Simulation summary

When a sodium-for-palladium substitution (site 1 of 3) in tetragonal palladium monosulfide (6.25% Na doping) is calculated with DFT-r2SCAN, the total spin moment m_s of the cell is 1.074 μ_B and the maximum site-projected spin moment is 0.128 μ_B.